DFT results

Crystal; Symmetry; Case; Functional; Calculated smallest direct gap [eV]; expt.
monoclinic ISe2; C2/m, No. 12; -; M06-SX; 1.825; -
monoclinic ordered Sc2Se1.5S0.5Te; C2, No. 5; lattice fixed to that of Y4Se3STe2; HISS; 2.735; -
3R-WS2; R3m; +1.5% shear strain between [1-100] and [11-20]; DD-PBE0; 2.281; unstrained WS2 (3R, R3m): smallest direct gap = 2.06 eV (77 K, A exciton transition energy, exciton binding not added)
orthorhombic CaS3; Aea2, No. 41; (001) in-plane biaxial strain of -2.25%; DFT (PBEsol); 0.717; -